isolated As⁰–Rh⁰ atom pair, lowest state found, referenced to the free atoms
functional: scalar-relativistic MP2
remark: not checked against measurements
E$_{int}$ at R = 0.45 Å: 3114.7 eV
E$_{int}$ at R = 0.5 Å: 2219.8 eV
E$_{int}$ at R = 0.6 Å: 1178.8 eV
E$_{int}$ at R = 0.7 Å: 682.5 eV
E$_{int}$ at R = 0.8 Å: 418.5 eV
E$_{int}$ at R = 0.9 Å: 262.5 eV

amorphous Al$_2$O$_3$ surface with an OH density of 7.2 nm⁻², reaction GeH4 → GeH3* + H*, lateral cell area: 1.11 nm²
functional: optB88-vdW//r2SCAN+rVV10
remark: r2SCAN+rVV10 missed its lab check on barriers; includes a surface proton's move; one patch of a glass that a learned potential made; the slab has a lower form
energy barrier with respect to the adsorbed state: 1.37 eV

Lu/Ta co-substituted Pca2₁ ZrO$_2$ (Lu on 6.25% of cation sites, Ta on 6.25% of cation sites), cell relaxed to zero stress, single Zr$_{28}$Lu$_2$Ta$_2$O$_{64}$ SQS, all units switched together via the tetragonal structure
functional: r2SCAN+rVV10
remark: not checked against measurements; probably an upper bound
ferroelectric switching barrier: 42.0 meV per formula unit

bixbyite diindium trioxide [Ia-3], Ni$_\text{In}$, most stable geometry for each charge state
functional: DD-r2SCAN
remark: not checked against measurements
transition level ε(0/-) measured from the VBM: 1.72 eV
rate of change with pressure of E$_T$ − E$_V$ for the (0/-1) level: 29 meV/GPa
rate of change with pressure of E$_C$ − E$_T$ for the (0/-1) level: 6 meV/GPa

pristine CoSi$_2$(111) terminated by a complete Si–Co–Si triple layer, F atom (bonded to Ti; F-Ti 1.77 Å) of intact adsorbed TiF4, θ = 0.91 nm⁻²
functional: r2SCAN+rVV10
vertical distance above the highest heavy atom of the adsorbate-free surface: 2.5 Å

H_i near the SiO$_2$/Si$_{0.75}$Ge$_{0.25}$(001) interface, Si$_{0.75}$Ge$_{0.25}$ strained to Si, distance from interface 1 8.3 Å into Si$_{0.75}$Ge$_{0.25}$, charge +1 structure bonded to 1 Ge + 1 Si, charge -1 structure bonded to 1 Si
functional: HSE06
remark: one site in one model; a metastable level; this method missed its lab check
0/-1 trap level above the valence band edge of amorphous SiO$_2$: 3.96 eV
(0/-1) charge transition level below the CBM of amorphous SiO$_2$: 3.51 eV

gaseous AlH2(NEtMe2)⁺, singlet, cation of: (ethyldimethylamine)dihydridoaluminium
functional: ωB97X-D3(BJ)
zero-point energy correction: 4.549 eV

In2O3 (Ia-3) with Tl on 6.25% of the In sites (1.9×10²¹ cm⁻³), periodic array of neutral dopants, site beside 6 O, at the undoped r2SCAN lattice, site symmetry 2, no spin-orbit coupling
functional: HSE06 on r2SCAN geometries
remark: not checked against measurements; another form is close in energy, and other methods may prefer it
host-core-aligned shift of the valence band maximum (VBM) with doping: 0.010 eV
VBM spectral weight: 98 %
atom-projected weight of Tl at the valence band edge E$_V$: 1.3 %
CBM shift upon doping, with host-core alignment: -0.140 eV
CBM spectral weight: 98 %
proportion of the CBM wavefunction residing on Tl: 7.9 %

La-doped ferroelectric orthorhombic ZrO$_2$ (Pca2_1, 12.5% of cation sites) with charge-compensating vacancies on 3.12% of the O sites and the dopants successively filling adjacent cation planes perpendicular to the a axis, σ = 0, Zr$_{28}$La$_4$O$_{62}$ supercell
functional: PBEsol
remark: not checked against measurements; a more distorted form of the stress-free polar phase is lower
arithmetic mean of the Voigt and Reuss bulk moduli: 165 GPa
shear modulus (Voigt–Reuss–Hill average): 70 GPa

gas-phase reaction Si3H8 + H2O → SiH(SiH3)2(OH) + H2
functional: transition-state theory on PBE0-D3(BJ)
remark: not checked against measurements; the barrier from the reactants' complex may be much higher
log10 of the rate per molecule in s⁻¹ at a co-reactant partial pressure of 100 Pa and 200 °C: -12.7
log10 of the rate per molecule in s⁻¹ at a co-reactant partial pressure of 100 Pa and 300 °C: -10.0
log10 of the rate per molecule in s⁻¹ at a co-reactant partial pressure of 100 Pa and 400 °C: -8.1

Ir_2/ML-MoTe$_2$ (ML = monolayer), adsorbed without reacting with the surface
functional: r2SCAN+rVV10
remark: this method missed its lab check; rests on an intact structure that is metastable against reacting with the surface
energy of the heaped or upright form less the flat-lying form: 0.14 eV

hydroxylated monoclinic ZrO$_2$(-111), with 4.5 bridging OH per nm², after replacing 1.5 OH per nm² by Cl, reaction OH(surface) + 1/2 Cl2(g) → Cl(surface) + 1/2 O2(g) + 1/2 H2(g), lateral cell area of 1.33 nm²
functional: HSE06//r2SCAN+rVV10
remark: not checked against measurements
mean reaction energy between zero coverage and this coverage: 1.01 eV

amorphous InGaZnO4, Ga atom (bonded to 4 O; 2.77 Å from the defect) at an O vacancy holding one H (charge +1; as H on metal; the missing O was bonded to 1 In, 2 Ga and 1 Zn; nearest metals Ga at 1.9 Å, Zn at 2.1 Å, In at 2.3 Å, Ga at 2.5 Å and Ga at 2.9 Å)
functional: LAK on r2SCAN geometries
remark: such values missed their lab check; a learned potential made the glass
NQCC C_Q for Ga-71: 14.5 MHz

β-Si3N4 [P63/m], Ta on Si's site, net spin 0 μB at charge +1 and 1 μB at charge 0
functional: r²SCAN
remark: such barriers missed their lab check, and real ones can be far lower
classical electron-capture energy barrier from the crossing of the configuration-coordinate curves, initial charge +1: 1.63 eV
activation barrier for capture of an electron at charge +1, Marcus model: 1.03 eV
classical hole capture barrier at charge 0 from the configuration coordinate diagram: 1.07 eV
Marcus-theory energy barrier to hole capture, initial charge 0: 1.09 eV

o-hafnium(IV) oxide [Pca2$_1$], N$_\text{O}$–H$_\text{i}$, charge -2, at a 4-fold site of O, C1 symmetry, atom: the defect's N, with 4 Hf, 1 H and 1 O as neighbours
functional: r²SCAN
largest wavenumber from the one-atom partial Hessian (rest of the lattice frozen): 680 cm^-1
single-atom vibrational frequency along the axis of intermediate stiffness with all other atoms frozen: 621 cm^-1
lowest principal Einstein frequency of the atom with the rest of the lattice held fixed: 564 cm^-1

free-standing rock-salt (Fm-3m) MgO(110) slab with 10 cation layers, 2 adsorbed HF per face in a 2×2 cell (50 Å²)
functional: r2SCAN+rVV10
remark: not checked against measurements; sensitive to the arrangement of H; the k-mesh can miss a band edge
ionization energy averaged over both surfaces: 6.69 eV
EA (average of both surfaces): 2.31 eV
calculated bandgap (counting any surface states): 4.38 eV

an O vacancy in amorphous In-Ga-Zn oxide (In:Ga:Zn = 2:1:1), 171-atom sample no. 6
functional: HSE06 + transition-state theory with r2SCAN prefactors
remark: a learned potential made the glass; not checked against measurements
log10 of the defect diffusion coefficient in cm²/s for charge state +2 at 100 °C: -17.4
log10 of the defect diffusion coefficient in cm²/s for charge state +2 at 200 °C: -14.3
log10 of the defect diffusion coefficient in cm²/s for charge state +2 at 300 °C: -12.2
log10 of the defect diffusion coefficient in cm²/s for charge state +2 at 400 °C: -10.8

amorphous phase of In-Ga-Zn-O with 4:1:1 cation stoichiometry, O atom (bonded to 4 In; 3.24 Å from the defect) at interstitial H (charge -1; as H on metal; nearest metals In at 1.8 Å, In at 2.0 Å, In at 2.4 Å, In at 3.2 Å and In at 3.6 Å)
functional: r²SCAN
remark: not checked against measurements; a learned potential made the glass; the structure isn't a minimum in HSE06; usually not the lowest form at this charge; includes a lasting rearrangement of the glass; without the cell's charged background, about 0.2 eV higher per unit of positive charge; with the core hole its sign may differ
initial-state chemical shift of the O 1s binding energy from its mean in the defect-free film: 0.68 eV
initial-state O 1s core-level binding energy shift relative to the same atom in the defect-free structure: -0.03 eV

bismuth ad-atom on a free-standing GaS sheet one layer thick
functional: HSE06
remark: a charge is only barely stable; such values missed their lab check
transition level ε(0/-) measured from the VBM: 3.19 eV
transition level ε(0/-) measured down from the CBM: 0.05 eV
vacuum-aligned ε(0/-1): -3.59 eV

amorphous phase of In-Ga-Zn-O with 1:3:2 cation stoichiometry, O atom (of a hydroxyl; neighbours Ga at 2.01 Å (which has 5 O), Zn at 2.14 Å (4 O), In at 2.33 Å (6 O); H at 0.985 Å; 0.98 Å from the defect) at interstitial H (charge +1; as a hydroxyl; nearest metals Ga at 2.5 Å, Zn at 2.7 Å, In at 2.8 Å, Ga at 3.4 Å and Ga at 3.4 Å)
functional: HSE06 on r2SCAN geometries
remark: such values missed their lab check; a learned potential made the glass
C_Q(¹⁷O): -5.09 MHz
EFG asymmetry parameter η: 0.35

amorphous In-Ga-O with In:Ga = 3:1, Ga atom (bonded to 4 O; 3.22 Å from the defect) at interstitial H (charge -1; as H on metal; nearest metals In at 1.7 Å, Ga at 2.3 Å, In at 3.0 Å, Ga at 3.2 Å and Ga at 3.2 Å)
functional: r²SCAN
remark: such values missed their lab check; a learned potential made the glass; the structure isn't a minimum in HSE06; usually not the lowest form at this charge; includes a lasting rearrangement of the glass
NQCC C_Q for Ga-71: 26.9 MHz
EFG asymmetry parameter η: 0.88

the aqueous conversion of [Ce(HO2)3(H2O)3] (roughly tricapped trigonal prismatic, doublet, ligand bound by 3 O and 3 OH, protonated at coordinated O ×3) to [Ce(HO2)3(H2O)] (capped octahedral, doublet, ligand bound by 3 O and 3 OH, protonated at coordinated O ×3), balanced by liquid water; ligand, in any protonation state: peroxide
functional: ωB97M-V/SMD//B3LYP-D4 with no outer waters
remark: not checked against measurements
standard ΔG at 25 °C: 8.8 kJ mol⁻¹

Cu (111), bare, reaction Hf(NMe2)4 → Hf(NMe2)3* + NMe2* (Hf(NMe2)4 = tetrakis(dimethylamido)hafnium) at a full inhibitor layer of CF3COOH (bound by CF3COOH → C2O2F3* + ½ H2; 6.1 per nm²), 1.48 nm² supercell, gas pressure 10 Pa
functional: transition-state theory on r2SCAN+rVV10
remark: not checked against measurements; a lower path may exist; from a constrained structure, not a true saddle; the adsorbed precursor is ionized, so this holds only at about one per cell; the final products' energy is unknown; the inhibitors move aside, over an unknown barrier; with estimated vibrations
log10 of the net rate per site in s⁻¹ at 150 °C, ignoring competing reactions: -51.1
log10 of the net rate per site in s⁻¹ at 250 °C, ignoring competing reactions: -42.4
log10 of the net rate per site in s⁻¹ at 350 °C, ignoring competing reactions: -36.4

AlN (wurtzite), Zn content 16.7% and Ti content 16.7% of cation sites, no applied stress, one SQS realization with cell contents Al$_{32}$Zn$_8$Ti$_8$N$_{48}$, uniformly poled (one domain)
functional: r2SCAN+rVV10
clamped-ion e33: -0.71 C m⁻²
e33 (internal-strain contribution): 2.32 C m⁻²
clamped-ion C33: 422 GPa

4H-SiC(000-1), otherwise H-terminated, reaction SiHCl3(g) → SiHCl2* + Cl* (dissociative adsorption) at two neighbouring top atoms (bare C and bare C), 0.98 nm² slab cell
functional: r2SCAN+rVV10
remark: not checked against measurements
pre-reaction adsorption energy, negative when bound: -0.39 eV
energy of reaction, from isolated reactants to product: -2.72 eV

abstraction TiCl$_4$(g) + CH$_3$(g) → TiCl$_3$(g) + CH$_3$Cl(g)
functional: ωB97X-D3(BJ)
molar reaction entropy Δ$_r$S at T = 298 K and p = 1 bar: 21.8 J/(mol K)
ΔZPE_rxn: 16.4 kJ mol⁻¹

reaction Ru(chd)(CO)3* → Ru(CO)3* + chd* on Ru(0001) precovered with 7.5 NH per nm², 1.59 nm² cell, chd: 1,3-cyclohexadiene
functional: RPBE//rev-vdW-DF2
remark: only an estimate, as no saddle converged; the clean surface's value is doubtful
ΔE$_{TS}$ relative to the clean surface (gas-phase reference for both): 0.33 eV

tetragonal P4mm BaTiO$_3$(001) ferroelectric capacitor with V(001) electrodes under short-circuit boundary conditions, 17 cation planes thick, ending in BaO, bcc V strained to fit the film, abrupt single-domain model, polarity named as it started
functional: RPBE on r2SCAN+rVV10 geometries
remark: not checked against measurements; the electrode is strained by up to 5.9%; the film lost most of its polarization as it relaxed; carriers spilled into the film in r2SCAN+rVV10, so barriers and fields reflect a pinned band edge, not the interface; rough, as the potential in the film isn't linear
out-of-plane electric field E$_{film}$ (negative if opposed to the polarization P): -0.1 MV/cm

splitting of a free NCl$_2$Br molecule into neutral NClBr and Cl fragments
functional: CCSD(T)//ωB97X-D3(BJ)
remark: not checked against measurements
bond cleavage energy at 0 K: 1.52 eV

V_O near the orthorhombic Hf$_{0.5}$Zr$_{0.5}$O$_2$(100)/amorphous SiO$_2$ interface, 3.0 Å into the orthorhombic Hf0.5Zr0.5O2 from interface 2, at a site bonded to 2 Hf + 1 Zr, Fermi level at the VBM of orthorhombic Hf0.5Zr0.5O2, against O2 molecules
functional: r²SCAN
remark: one site in one model; not converged with the cell's size; not checked against measurements
E^f (q = 0): 6.44 eV

dried amorphous SiO$_2$ substrate with exposed, strained silicon sites and 1.4 × 10¹⁴ free OH groups per cm², C atom (bonded to 2 H, C and S) of intact adsorbed BuSH, θ = 0.69 nm⁻²
functional: PBEsol ΔSCF on r2SCAN+rVV10 geometries
remark: its lab check passed, but had no case like this; one small patch, and a learned potential made the glass; the surface is metastable, as it has a lower form
C 1s binding energy (referenced to the vacuum level of the adsorbate-free surface, calibrated to one measured line): 292.11 eV

amorphous phase of In-Ga-Zn-O with 3:2:1 cation stoichiometry, In atom (bonded to 5 O; 3.81 Å from the defect) at interstitial H (charge +1; as a hydroxyl; nearest metals Zn at 2.4 Å, Ga at 2.5 Å, In at 2.6 Å, In at 2.9 Å and Ga at 3.0 Å)
functional: LAK on r2SCAN geometries
remark: such values missed their lab check, which had only other elements; a learned potential made the glass
¹¹⁵In nuclear quadrupole coupling constant (C_Q): -174 MHz